At the r2SCAN meta-GGA level, Ca3LaMg4 [P4/mmm] shows a magnetic moment at the La site of 0.18 Bohr magnetons.
According to r²SCAN+rVV10, FrHgAmSe3 [Cmcm] has a magnetic moment at the Am site of 6.03 Bohr magnetons.
According to r²SCAN+U, barium manganese americium oxide (BaMn2AmO5) [P4/mmm, no. 123] has a magnetic moment at the Am site of 5.51 Bohr magnetons.
According to r²SCAN+rVV10, potassium cerium uranium selenide (K3CeU2Se6) [C2/m, no. 12] has a magnetic moment at the Ce site of 1.09 Bohr magnetons and a magnetic moment at the U site of 2.66 Bohr magnetons.
At the r2SCAN meta-GGA level, EuAl2O(BO3)2 [R32, no. 155] shows a magnetic moment at the Eu site of 6.79 Bohr magnetons.
At the r²SCAN+U level, chromium vanadium oxide (CrV3O8) [Cm, no. 8] shows a magnetic moment at the Cr site of 2.31 Bohr magnetons.
According to r2SCAN meta-GGA, ZnPuF6·3H2O [C2/c, no. 15] has a magnetic moment at the Pu site of 3.55 Bohr magnetons.
At the r2SCAN meta-GGA level, the La-Ni-In compound La2Ni9In [Cmmm, no. 65] shows a magnetic moment at the La site of -0.05 Bohr magnetons.
According to r2SCAN meta-GGA, Ni2Pd3Cu3 [Immm] has a magnetic moment at the Ni site of 0.84 Bohr magnetons.
According to r²SCAN+rVV10, Ba4MnP4 [P42/nmc] has a magnetic moment at the Mn site of 3.13 Bohr magnetons and a magnetic moment at the P site of -0.10 Bohr magnetons.
At the r2SCAN meta-GGA level, lithium plutonium fluoride (Li2PuF6) [P-31m, no. 162] shows a magnetic moment at the Pu site of 3.52 Bohr magnetons.
According to r²SCAN+U, zinc scandium vanadium oxide (ZnSc2VO6) [P1, no. 1] has a magnetic moment at the V site of 0.75 Bohr magnetons.
At the r2SCAN meta-GGA level, the Sc-Fe-Co-Ga compound ScFe3Co8Ga4 [R-3m, no. 166] shows a magnetic moment at the Sc site of -0.24 Bohr magnetons.
At the r2SCAN meta-GGA level, the Hf-Mn-Pd compound Hf4MnPd [P4/mmm, no. 123] shows a magnetic moment at the Mn site of 3.80 Bohr magnetons.
According to r2SCAN meta-GGA, PbPu(HF2)2F4 [C2/m, no. 12] has a magnetic moment at the Pu site of 3.50 Bohr magnetons.
According to r2SCAN meta-GGA, BeAm2Si2O7 [P-42_1m, no. 113] has a magnetic moment at the Am site of 6.20 Bohr magnetons.
According to r2SCAN meta-GGA, manganese nickel germanide (Mn2Ni5Ge) [Pbam, no. 55] has a magnetic moment at the Mn site of 3.63 Bohr magnetons and a magnetic moment at the Ge site of -0.05 Bohr magnetons.
According to r²SCAN+U, Ba2CuMgCr2F14 [C2/c, no. 15] has a magnetic moment at the Cu site of -0.80 Bohr magnetons and a magnetic moment at the Cr site of 2.39 Bohr magnetons.
At the r2SCAN meta-GGA level, the Hf-Co-Ru compound Hf5Co4Ru [P4/mmm, no. 123] shows a magnetic moment at the Ru site of 0.04 Bohr magnetons.
At the r²SCAN+rVV10 level, Sr2PuCl8 [C2/m] shows a magnetic moment at the Pu site of 3.81 Bohr magnetons.
According to r²SCAN+rVV10, yttrium chromium antimonide (Y6CrSb2) [P-62m, no. 189] has a magnetic moment at the Cr site of -3.60 Bohr magnetons.
At the r2SCAN meta-GGA level, the Nb-Fe-Pt compound Nb3Fe8Pt [P3m1, no. 156] shows a magnetic moment at the Pt site of 0.23 Bohr magnetons.
At the r2SCAN meta-GGA level, the Y-Cr-Fe compound YCr3Fe9 [Imm2, no. 44] shows a magnetic moment at the Y site of -0.34 Bohr magnetons.
At the r2SCAN meta-GGA level, Heusler Co2NbSn shows a magnetic moment at the Co site of 1.44 Bohr magnetons and a magnetic moment at the Nb site of 0.21 Bohr magnetons.
At the r²SCAN+U level, platinum chromium oxide (PtCr2O6) [Pnnm, no. 58] shows a magnetic moment at the Pt site of -0.09 Bohr magnetons and a magnetic moment at the Cr site of 1.96 Bohr magnetons.
At the r2SCAN meta-GGA level, the Hf-Mn-In compound Hf4MnIn3 [P4/mmm, no. 123] shows a magnetic moment at the Mn site of 3.55 Bohr magnetons.
According to r2SCAN meta-GGA, VMoCr2 [F-43m] has a magnetic moment at the V site of -1.13 Bohr magnetons and a magnetic moment at the Mo site of 0.71 Bohr magnetons.
According to r2SCAN meta-GGA, Fe6GaGe [P-6m2] has a magnetic moment at the Ga site of -0.15 Bohr magnetons and a magnetic moment at the Ge site of -0.13 Bohr magnetons.
According to r²SCAN+U, barium iron fluoride (BaFeF6) [I4/mmm, no. 139] has a magnetic moment at the Fe site of 3.29 Bohr magnetons.
At the r2SCAN meta-GGA level, Na2In2IrO6 [C2/m] shows a magnetic moment at the Ir site of 0.50 Bohr magnetons.
At the r2SCAN meta-GGA level, titanium iron cobalt antimonide (Ti2FeCoSb2) [R3m, no. 160] shows a magnetic moment at the Fe site of 1.85 Bohr magnetons and a magnetic moment at the Co site of 0.05 Bohr magnetons.
At the r²SCAN+rVV10 level, C16H14FeN6S4 [P-1] shows a magnetic moment at the Fe site of 3.36 Bohr magnetons.